YAm4N5 (space group I4/m, No. 87) was studied in HSE06, where its computed energy gap for one spin direction equals 1.87 eV.
Within r2SCAN+U, YCrTiO6 (space group Cc, No. 9) is found to have a hole effective mass m_h* at 12° to the [10−1] axis of 5.4 mₑ, an effective mass of holes in the b direction of 7.6 mₑ and a hole effective mass m_h* at 24° to the [101] axis of 11 mₑ.
Within r2SCAN+rVV10, MgGaAlTe2Se2 (space group P1, No. 1) is found to have a computed VBM–CBM gap of 2.13 eV.
Within r2SCAN+U, Cs4NpO5 (space group I4, No. 79) is found to have an O 2p electron count per atom (filled states) of 4.8 and a VBM-referenced center of mass of the occupied O 2p partial DOS of -1.65 eV.
SrPt2Al4 (space group Pnma) was studied in r2SCAN, where its (ρλ)_max (worst transport axis) equals 63.5 ×10⁻¹⁶ Ω m².
GdNiGeSi (space group Cmcm, No. 63) was studied in r2SCAN, where its density of states at the Fermi energy equals 0.33 per eV per atom.
Sc5P4S (space group I4/m, No. 87) was studied in r2SCAN, where its shortest Sc–P bond length equals 2.62 Å and its shortest Sc–S bond length equals 2.65 Å.
Within r2SCAN, Pt3Ga7 (space group Im-3m, No. 229) is found to have an average QTAIM charge of Pt of -1.31 e and an average QTAIM charge of Ga of 0.56 e.
Within r2SCAN shifted to the HSE06 gap, Gd(SO4)F (space group Pnma) is found to have an energy at which direct absorption first reaches 1 per micrometre of 8.03 eV, a computed offset of the absorption onset above the band gap of 0.12 eV, an energy at which direct absorption first reaches 10 per micrometre of 8.18 eV, an α at 589 nm (direct transitions only) of 0.00 per μm and a η_max of an ideal 0.5 μm thick solar cell (direct transitions only) of 0.0 %.
Y2RuPt3Ge4 (space group P-4m2, No. 115) was studied in r2SCAN, where its Y 4d partial density of states at the Fermi level per eV per Y atom equals 0.53, its Ru 4d partial density of states at the Fermi level per eV per Ru atom equals 0.46, its Pt 5d partial density of states at the Fermi level per eV per Pt atom equals 0.17, its Ge 4s partial density of states at the Fermi level per eV per Ge atom equals 0.062 and its Ge 4p partial density of states at the Fermi level per eV per Ge atom equals 0.22.
Within r2SCAN, Pb5ZnGa6S15 (space group Ama2, No. 40) is found to have a CBM effective mass of 1.40 mₑ.
Within r2SCAN, Y2CoSi3 (space group P6/mmm, No. 191) is found to have a reflectance at 450 nm of 44 %, a reflectance at 550 nm of 44 %, a reflectance at 633 nm of 45 % and a reflectance at 650 nm of 46 %.
Nb2V3Ga (space group R-3m, No. 166) was studied in r2SCAN, where its mean imaginary dielectric constant ε₂ due to interband transitions at wavelengths of 800 to 2500 nm equals 54.
Within r2SCAN+rVV10, K2CdNpSe4 (space group P2/m, No. 10) is found to have a m_e* along b of 4.9 mₑ.
ScPd4Ga (space group C2/m) was studied in r2SCAN, where its stiffness matrix element C46 equals -0.8 GPa.
Within r2SCAN, AgPtF6 (space group P-1, No. 2) is found to have an Ag 4d electron count per atom (filled states) of 9.4, a VBM-referenced center of mass of the occupied Ag 4d partial DOS of -2.33 eV, a Pt 5d electron count per atom (filled states) of 7.3, a VBM-referenced center of mass of the occupied Pt 5d partial DOS of -3.67 eV, a F 2p electron count per atom (filled states) of 5.5 and a VBM-referenced center of mass of the occupied F 2p partial DOS of -3.84 eV.
Within r2SCAN, La3Ni4Ge2Si2 (space group Immm, No. 71) is found to have a shortest Ni–Si bond length of 2.34 Å, a shortest Ni–Ge bond length of 2.39 Å, a shortest La–Ni bond length of 3.10 Å and a shortest La–Ge bond length of 3.12 Å.
Within r2SCAN, Mg3Ir (space group P6_3/mmc, No. 194) is found to have a computed VBM–CBM gap of 0.00 eV.
Sr4Hf3IrO12 (space group P-1, No. 2) was studied in r2SCAN, where its volume equals 13.3 Å³/atom.
Within r2SCAN, InZrS2 (space group R3m, No. 160) is found to have a hyperbolic bandwidth of 0.37 eV and a mean imaginary dielectric constant ε₂ due to interband transitions at wavelengths of 800 to 2500 nm of 16.
Within r2SCAN shifted to the HSE06 gap, KAuF6 (space group R-3m, No. 166) is found to have an energy at which direct absorption first reaches 1 per micrometre of 4.65 eV, a computed offset of the absorption onset above the band gap of 0.30 eV, an energy at which direct absorption first reaches 10 per micrometre of 5.64 eV, an α at 589 nm (direct transitions only) of 0.00 per μm and a η_max of an ideal 0.5 μm thick solar cell (direct transitions only) of 0.0 %.
Within r2SCAN, BaPbBe2F8 (space group C2/m) is found to have a computed minimum vertical band gap in the presence of SOC of 5.47 eV.
Hf2AgZn3 (space group Fmmm) was studied in r2SCAN, where its Hf 5d partial density of states at the Fermi level per eV per Hf atom equals 1.46, its Ag 4d partial density of states at the Fermi level per eV per Ag atom equals 0.11 and its Zn 3d partial density of states at the Fermi level per eV per Zn atom equals 0.021.
Within r2SCAN+rVV10, Ca3Rh2Bi3 (space group Cmcm) is found to have a Drude plasma energy ħΩ_p of 3.01 eV, a square root of the mean-square Fermi velocity of 4.24 ×10⁵ m/s, a ρ_0 × λ of 25.2 ×10⁻¹⁶ Ω m², a plasma frequency along the direction where it is lowest of 2.39 eV, a highest plasma frequency ω_p in any direction of 3.97 eV and a ρλ along the most favorable axis of 16.2 ×10⁻¹⁶ Ω m².